Simulation summary

formula	symmetry	case	theory	remark	result
the reaction Rh(EtCp)(cod)* → Rh(EtCp)* + cod* on Rh(111) precovered with 5.7 NH per nm²	-	1.57 nm² cell, cod: 1,5-cyclooctadiene	harmonic transition-state theory on r2SCAN+rVV10//rev-vdW-DF2	the same calculation in rev-vdW-DF2 missed its lab check on clean surfaces' barriers; the barrier may be too high, as the path starts above the reactants' lowest state; the energy of spin polarization is rev-vdW-DF2's; DFT didn't follow the whole path; the slab's lower magnetic state isn't used; may be too fast, as any rise to the separated fragments isn't counted	base-10 logarithm of the forward reaction rate constant in s⁻¹ at 200 °C -15.0; base-10 logarithm of the forward reaction rate constant in s⁻¹ at 300 °C -10.0; base-10 logarithm of the forward reaction rate constant in s⁻¹ at 400 °C -6.5; common logarithm of the reaction probability per surface collision from the gas phase at 300 °C, layer blocking not included -17.7
Si3Ge (P-4m2) with Te on 0.521% of the Si sites (1.9×10²⁰ cm⁻³)	-	ordered alloy, periodic array of neutral dopants, site beside 2 Si and 2 Ge, at the undoped r2SCAN lattice, site symmetry mm2, no spin-orbit coupling	r2SCAN meta-GGA	not checked against measurements; another form is close in energy, and other methods may prefer it	penetration of the Fermi level into the rigid conduction band of the undoped host filled with as many electrons 0.299 eV; electronic density of states at E_F from the undoped band structure, rigidly filled with the same number of conduction electrons 3.1e+21 per eV per cm³
monoclinic HfO₂	-	substitutional Ca impurity at the Hf site adjacent to a substitutional Si impurity at the Hf site, charge -1, spin 1/2, about C1 symmetry, nucleus: O with 1 Si at 1.73 Å, 1 Hf at 2.24 Å and 1 Ca at 2.78 Å, with the most spin	DD-PBE0 on HSE06 geometries	this charge is never the stable one	isotropic part of the ¹⁷O hyperfine tensor -67.7 MHz; ¹⁷O dipolar hyperfine coupling T (A∥ = a_iso + 2T) -80.5 MHz; ¹⁷O quadrupole coupling constant 8.13 MHz; local spin population from Voronoi analysis 0.492 electrons
GaS	P63/mmc	β-GaS-type structure, in tension along [0001], other stresses relaxed	r2SCAN+rVV10	the structure may change to another form before the highest stress	lateral strain ε_lat parallel to [2-1-10] at 10% axial extension -0.2 %; lateral strain ε_lat parallel to [2-1-10] at 12.5% axial extension -0.2 %
breaking by HF₂⁻, in water, of the Ge-Ge bond of a corner GeH-Ge on a ten-atom germanium cage capped with H (a (111)-face cluster model of germanium)	-	3 extra explicit H2O, [etchant] = 1 M, direct route, no adduct	ωB97M-V/SMD//B3LYP-D4	this method missed its lab check	reactant complex (RC) electronic energy relative to infinitely separated reactants -30.8 kJ mol⁻¹; ΔE_elec(separated reactants → IM, bond cleaved, new group on the centre) 86.0 kJ mol⁻¹; ΔE_elec of the H-transfer transition state TS2 vs. separated reactants 103.3 kJ mol⁻¹; relative electronic energy of the product complex (separated reactants set to zero) -5.2 kJ mol⁻¹
rock-salt MgO	-	substitutional Ga impurity at the Mg site adjacent to a substitutional Li impurity at the Mg site, charge +1, spin 1/2, about Cs symmetry, nucleus: Mg with 6 O at 2.00 to 2.22 Å, 2.22 Å from the atom with the most spin	PBEsol on HSE06 geometries	HSE06, which gave the structure, may spread the hole too far	C_Q(²⁵Mg) 1.64 MHz; local spin population from Voronoi analysis 0.003 electrons
an As vacancy with added 2 F near the interface of Al2O3 on cation-terminated In0.5Ga0.5As(001)	-	2.0 Å into the In0.5Ga0.5As from interface 1, the upper cation-terminated (001) face of In0.5Ga0.5As against Al2O3	HSE06 hybrid DFT	one site in one model; includes a wider rearrangement of the stack; not checked against measurements	binding energy of 2 F relative to free atoms (positive = bound), in charge state +1 before and after 9.02 eV; binding energy of 2 F relative to free atoms (positive = bound), in charge state 0 before and after 8.49 eV; binding energy of 2 F relative to free atoms (positive = bound), in charge state -1 before and after 8.68 eV; E_b(2 F), free-atom reference, positive if bound, E_F at E_V(In₀.₅Ga₀.₅As) 9.02 eV; energy released on binding 2 free F atoms, E_F at mid-gap of In₀.₅Ga₀.₅As 9.02 eV; E_bind (positive = bound) referenced to 2 F atoms in vacuum, E_F = E_C of In₀.₅Ga₀.₅As 9.02 eV
isolated Al adatom on strained Ag(111) (in-plane ε_xx = ε_yy = −3%)	-	-	r2SCAN+rVV10	-	place-exchange energy with a surface atom -0.418 eV
CH₃NC(CH₃)NCH₂* dissociation to CH₃NC(CH₃)NCH* + H* on the CoSi₂(110) surface exposing both Co and Si	-	-	rev-vdW-DF2	this method missed its lab check	activation energy (E_a) relative to the adsorbed reactant state 0.90 eV; transition-state level on the energy profile, with the gas-phase reactant as zero -2.47 eV
Al₂O₃/Al₀.₂₅Ga₀.₇₅N(0001) interface	-	O atom (bonded to 3 Al at 1.71 to 1.86 Å; 5.0 Å from the defect's centre; 5.1 Å into the amorphous Al2O3 from the interface at the Ga face (0001) of Al0.25Ga0.75N) at an O vacancy (charge 0; 3.6 Å into the amorphous Al2O3 from the interface at the Ga face (0001) of Al0.25Ga0.75N) in a stack	r2SCAN ΔSCF on HSE06 geometries	atoms' shifts narrowly missed their lab check; one small model of the interface; the glass has partly ordered	O 1s binding energy shift relative to the average inside the defect-free amorphous Al₂O₃ -0.47 eV
corundum (Al₂O₃)	-	substitutional Hf impurity at the Al site adjacent to a substitutional N impurity at the O site, minimum-energy configuration at every charge state	r2SCAN meta-GGA	not checked against measurements	relaxation volume in charge state 0 12.3 Å^3; slope of the defect formation energy versus biaxial strain in the (001) plane (tensile positive) for charge state 0 -340 meV/%; strain derivative of the defect formation energy for uniaxial stress along [100] (tensile strain positive), charge state 0, minimum over defect orientations -126 meV/%; highest slope of formation energy vs. tensile strain among defect orientations, uniaxial stress along [100], charge 0 -111 meV/%
OH-terminated α-cristobalite SiO₂(101) with 4.9 single Si-OH groups per nm²	-	band of the Si-O stretch of OH bonded to Hf and Si (one mode per cell) at the reacting site before the step O-HfBr3* + H2S → O-HfBr2(SH)* + HBr (earlier: HfBr4 binds at O-H and loses Br as HBr), 1.6 nm² surface cell	HSE06-D3(BJ)	such values missed their lab check in r2SCAN+rVV10; less sure, as it couples to atoms that were held	harmonic normal-mode frequency 833 1/cm
reaction CoCp2* → Co(cyclo[CCHCHCHCH])(Cp)* + H* on Co/Si-terminated CoSi(100)	-	-	harmonic transition-state theory on RPBE//rev-vdW-DF2	an adsorbate's ring lies on the surface, and has nearly left its metal	base-10 logarithm of the per-site reverse rate constant in s⁻¹ at 300 °C and unit coverages 10.2
La/V co-substituted anatase TiO₂ with 1 La and 1 V on the Ti sublattice per 16 f.u.	-	most stable arrangement identified, P1 cell fully relaxed at 0 GPa, ideal anatase axis convention with a ≤ b	r2SCAN+rVV10	not checked against measurements; the cell is polar, so this may be a frozen ferroelectric's response; includes local shifts around the defects	P_ionic from formal oxidation states 8.0 μC/cm2
zinc-blende ZnS	F-43m	interstitial Ta	r2SCAN with HSE06 band edges	a lower state may be missing	zero-phonon line (ZPL) for hole capture at q = +1 2.22 eV; reorganization energy for hole capture by the q = +1 defect 0.60 eV; mean phonon energy ħω for hole capture at q = +1 26 meV; lower-bound estimate of the Huang–Rhys parameter S for hole trapping in charge state +1 23.2; classical activation energy for non-radiative capture of a hole by the defect with charge +1 1.08 eV; FWHM at 300 K of the luminescence from hole capture by a centre of charge +1 0.43 eV
Zn atom occupying an W site in amorphous W₃₉Si₂₃N₃₈	-	averaged over sites	RPBE on r2SCAN geometries	not checked against measurements; a learned potential made the glass; some hops don't start from their lowest state; only 1 site gave a value; sites were chosen for an easy hop of the host's atom	E_bind to an adjacent W vacancy (> 0 for attraction) 1.11 eV; vacancy-hop activation energy relative to W self-diffusion (migration barrier difference minus binding energy) -1.67 eV